First-principles data

Within DFT-r2SCAN, rhombohedral rubidium lutetium oxide RbLuO2 in R-3m, rhombohedral is found to have a F_vib(50 K) of 45 meV atom⁻¹, a F_vib(100 K) of 42 meV atom⁻¹, a F_vib(200 K) of 27 meV atom⁻¹, a F_vib(298 K) of 3 meV atom⁻¹, a F_vib(600 K) of -112 meV atom⁻¹ and a F_vib(1000 K) of -321 meV atom⁻¹. trigonal barium manganese hafnium oxide Ba3MnHf2O9 in P-3m1, trigonal was studied in r²SCAN+U, where its F_vib(50 K) equals 56 meV atom⁻¹, its F_vib(100 K) equals 54 meV atom⁻¹, its F_vib(200 K) equals 43 meV atom⁻¹, its F_vib(298 K) equals 24 meV atom⁻¹, its F_vib(600 K) equals -74 meV atom⁻¹ and its F_vib(1000 K) equals -260 meV atom⁻¹. Sr3Y2Ge3O12 in Ia-3d was studied in DFT-r2SCAN, where its F_vib(50 K) equals 64 meV atom⁻¹, its F_vib(100 K) equals 63 meV atom⁻¹, its F_vib(200 K) equals 53 meV atom⁻¹, its F_vib(298 K) equals 36 meV atom⁻¹, its F_vib(600 K) equals -53 meV atom⁻¹ and its F_vib(1000 K) equals -227 meV atom⁻¹. monoclinic ReO3Cl in P21/c, monoclinic was studied in r²SCAN+rVV10, where its F_vib(50 K) equals 66 meV atom⁻¹, its F_vib(100 K) equals 62 meV atom⁻¹, its F_vib(200 K) equals 44 meV atom⁻¹, its F_vib(298 K) equals 19 meV atom⁻¹, its F_vib(600 K) equals -94 meV atom⁻¹ and its F_vib(1000 K) equals -298 meV atom⁻¹. Within DFT-r2SCAN, hexagonal In2(HPO3)3 in P63/m, hexagonal is found to have a F_vib(50 K) of 118 meV atom⁻¹, a F_vib(100 K) of 117 meV atom⁻¹, a F_vib(200 K) of 108 meV atom⁻¹, a F_vib(298 K) of 93 meV atom⁻¹, a F_vib(600 K) of 20 meV atom⁻¹ and a F_vib(1000 K) of -125 meV atom⁻¹. NiTi4S8 in C2/m was studied in DFT-r2SCAN, where its F_vib(50 K) equals 44 meV atom⁻¹, its F_vib(100 K) equals 42 meV atom⁻¹, its F_vib(200 K) equals 30 meV atom⁻¹, its F_vib(298 K) equals 8 meV atom⁻¹, its F_vib(600 K) equals -99 meV atom⁻¹ and its F_vib(1000 K) equals -300 meV atom⁻¹. cubic Cr4GeSe8 in F-43m, cubic was studied in DFT-r2SCAN, where its F_vib(50 K) equals 32 meV atom⁻¹, its F_vib(100 K) equals 28 meV atom⁻¹, its F_vib(200 K) equals 10 meV atom⁻¹, its F_vib(298 K) equals -19 meV atom⁻¹, its F_vib(600 K) equals -151 meV atom⁻¹ and its F_vib(1000 K) equals -385 meV atom⁻¹. tetragonal zinc manganese gallium selenide ZnMnGa4Se8 in P-4, tetragonal was studied in r²SCAN+rVV10, where its F_vib(50 K) equals 29 meV atom⁻¹, its F_vib(100 K) equals 24 meV atom⁻¹, its F_vib(200 K) equals 4 meV atom⁻¹, its F_vib(298 K) equals -28 meV atom⁻¹, its F_vib(600 K) equals -169 meV atom⁻¹ and its F_vib(1000 K) equals -415 meV atom⁻¹.